Computed values

Formula, Space group, System, Method, Formation energy from the elements [eV/atom], experiment
trigonal BaH₂B₂O₃, #157, -, DFT-PBE, -1.89, -
rhombohedral Li₂CoMn₃O₈, #166, -, r²SCAN+U, -1.94, -
tetragonal LaRh₂B, #129, spin polarization neglected, DFT-r2SCAN, -0.66, -
cubic Mn₂TaN₄, #227, -, DFT-r2SCAN, -0.68, -
Mn3Os, P1, -, DFT-r2SCAN, -0.09, -
orthorhombic ZrCuZn, #74, -, DFT-r2SCAN, -0.25, -
hexagonal Ni₂ZrAl, #194, -, DFT-r2SCAN, -0.64, -
ZrAuAl, P63/mmc, -, DFT-r2SCAN, -0.66, -
tetragonal K₂V₂O₅, #123, -, r²SCAN+U, -2.19, -
rhombohedral Ni₃Cd₂S₂, #166, -, DFT-r2SCAN, -0.41, -
cubic BaSrNiWO₆, #216, -, r²SCAN+U, -2.61, -
orthorhombic Y₃O₃BrCl₂, #67, -, r²SCAN+D4, -3.40, -
tetragonal MnAu₂, #139, -, DFT-r2SCAN, -0.30, -
trigonal Tl₂HgBe₂F₈, #147, spin polarization neglected, r²SCAN+rVV10, -2.58, -
rhombohedral CsPt₂Se₃, #166, -, DFT-PBE, -0.68, -
monoclinic Ag₂NiO₂, #12, -, DFT-PBE, -0.42, -
LaAl3Ge3, P63/mmc, -, DFT-r2SCAN, -0.35, -
Ba2SiO3S, Cmc21, -, DFT-PBE, -2.60, -
tetragonal PrFe₂P₂, #139, -, DFT-r2SCAN, -0.87, -
monoclinic SrBr₂ (strontium bromide), #11, -, DFT-r2SCAN, -2.42, SrBr2 (P4/n): formation enthalpy = -715.9 kJ/mol (298 K)
CoBe4Al, F-43m, -, DFT-PBE, -0.34, -
orthorhombic Lu₂Ru₃Si₅, #72, -, DFT-r2SCAN, -0.85, -
Ti2W4Ni3B6, Immm, -, DFT-r2SCAN, -0.60, -
orthorhombic ordered Na₀.₅Li₁.₅Te, #31, -, DFT-r2SCAN, -1.15, -
tetragonal K₃MnO₄ (potassium hypomanganate), #121, -, DFT-r2SCAN, -1.83, -
orthorhombic Pm₂MgO₄, #55, -, DFT-r2SCAN, -3.36, -
monoclinic CdSbS₂Br, #12, -, DFT-r2SCAN, -0.64, -
TlSnSbSe3, P-1, -, r²SCAN+rVV10, -0.41, -
K2Si3S7, P1, -, DFT-r2SCAN, -1.03, -
orthorhombic Gd₂OsGe, #38, -, DFT-r2SCAN, -0.48, -
tetragonal Fe₂NiGa, #131, -, DFT-PBE, -0.17, -
orthorhombic MoSi₂ (molybdenum disilicide), #66, -, DFT-PBE, -0.47, MoSi2 (I4/mmm): formation enthalpy = -132 kJ/mol